Within r2SCAN+rVV10, a reorganized form of the bare monoclinic HfO2 (001) facet after HCl adsorption to a coverage of 5.7 nm⁻² (A = 1.05 nm² per surface cell) (remark: a rebuilt layer, which a real surface needn't reach) is found to have an avg. Bader partial charge prior to modification, surface Hf binding 1 added Cl of 2.65 e, a ⟨q_Bader⟩ after modification, surface Hf coordinated by 1 added Cl of 2.69 e, a mean Hf–O back-bond length before modification, for back bonds that stay intact, surface Hf bonded to 1 of the added Cl of 2.099 angstrom and a ⟨d(Hf–O)⟩ of the intact back bonds after modification for surface Hf bonded to 1 of the added Cl atoms of 2.113 angstrom.
Within r2SCAN+rVV10, pristine rutile TiO2(110) after adsorption of 2.6 HBr/nm² (A = 1.15 nm² per surface cell) (remark: sensitive to the slab's thickness) is found to have an avg. Bader partial charge prior to modification, surface Ti binding 1 added Br of 2.33 e, a ⟨q_Bader⟩ after modification, surface Ti coordinated by 1 added Br of 2.30 e, a mean Ti–O back-bond length before modification, for back bonds that stay intact, surface Ti bonded to 1 of the added Br of 1.911 angstrom and a ⟨d(Ti–O)⟩ of the intact back bonds after modification for surface Ti bonded to 1 of the added Br atoms of 1.984 angstrom.